First-principles data

## N on O's site near the interface of amorphous Al2O3 on amorphous InGaZn4O7, 1.0 Å into the amorphous InGaZn4O7 from interface 1, at a site bonded to 1 Al + 2 Ga + 1 Zn
TASK results
remark: one site in one model; shallow levels aren't counted; includes a wider rearrangement of the stack
preferred charge state for a Fermi level at the valence band top of amorphous InGaZn₄O₇: 3 e
equilibrium defect charge in the n-type limit, E_F = E_C of amorphous InGaZn₄O₇: -1 e